Task: estimate the r²SCAN result for Hf$_{2}$ZrC (C2/m, #12).
Answer: volume 18.5 Å^3/atom

Task: estimate the HSE06 result for C54-TiSi$_{2}$.
Answer: density of states within about 0.2 eV of the Fermi energy 0.278 states/eV per atom

Task: estimate the MACE-MPA-0 (machine-learned potential) result for CuAuAgIn (I$\bar{4}$m2, #119) (remark: without LO-TO splitting).
Answer: top zone-centre optical mode 143 1/cm

Q: What does LAK give for NiAl4Ga (P4/mmm)?
A: The E$_{form}$ is -0.21 eV/atom.

Task: estimate the PBEsol result for HP-Bi$_{2}$O$_{3}$ (P31c, #159) (under biaxial strain of +0.8% in the (10$\bar{1}$0) plane).
Answer: theoretical electronic band gap 1.53 eV
Experiment gives unstrained Bi2O3 (P21/c) a band gap of 2.8 eV (approximate).

Task: estimate the PBEsol result for Au2In3Ag (R3m) (remark: without LO-TO splitting).
Answer: top zone-centre optical mode 150 1/cm

Q: What does PET-OMat-S (machine-learned potential) give for cubic Cs2NaAlF6 (Fm-3m) (-2% biaxial strain in the (001) plane)?
A: The lowest zone-center optical phonon frequency (negative if imaginary) is 77.18 1/cm.

Q: What does TM give for Na2GeBr2Cl2 (Cmmm)?
A: The harmonic average of the effective mass of holes over crystal directions is 1.102 m_e.